First-principles data

Compound & Space group & System & Theory & Result \\
\hline
V3S4Se2 & P-3m1 & - & r²SCAN & DOS at EF 0.341 states/eV per atom; near-EF spin polarization 85.52 %; max. atomic spin moment ms 1.141 Bohr magnetons \\
tetragonal SnBiSbTe₄ & I4̄m2 & - & LDA & formation enthalpy -0.05 eV per atom \\
orthorhombic NbW & Cmmm & pressure: 6 GPa & revPBE & electronic density of states near the Fermi level (within about 0.2 eV) 0.636 states/eV per atom \\
SnGe3Se4 & Pm & - & HSE03 & calculated Eg^dir 1.189 eV \\